First-principles data

Task: estimate the PBE result for a neutral In interstitial in InAlS3 in P63/mmc (30-atom cell, from the pure elements) (remark: doubtful: it includes the strain energy of another functional's geometry).
Answer: E_form 3.21 eV

Q: What does PBE give for IrWO4 in Cmmm?
A: The Debye temperature derived from elastic moduli is 436.6 K.

Task: estimate the PBEsol result for a (100)-oriented surface of NiZrSi2 in Pmn21 (3.9 Å film).
Answer: electron work function 4.37 eV

Q: What does PET-OMAD-S+D3(BJ) (machine-learned potential) give for an isolated sheet of ordered Hf0.75Zr0.25Se2 in P2/m (2 layers)?
A: The cleavage energy is 0.77 J m⁻².

Task: estimate the PBE result for Pt substituting for Ag in AgCuIn4 in I422 (1 in 4).
Answer: electronic density of states near the Fermi level (within about 0.4 eV) 0.364 states/eV per atom

Q: What does LDA give for a (001)-oriented surface of SnGe5 in C2/m (10.7 Å film, hydrogen-capped) (remark: doubtful: it includes the strain energy of another functional's geometry)?
A: The surface energy referenced to the bulk and molecular H2 is 0.440 J m⁻².

Task: estimate the PBE+D3(BJ) result for a neutral N_i center in C15b SnCu4Mg (24-atom cell, from the pure elements) (remark: doubtful: it includes the strain energy of another functional's geometry).
Answer: E_form 2.39 eV

Task: estimate the PBE+D3(BJ) result for an isolated sheet of indium(II) sulfide (InS) in P-6m2 (1 layer).
Answer: formation energy per atom -0.55 eV atom⁻¹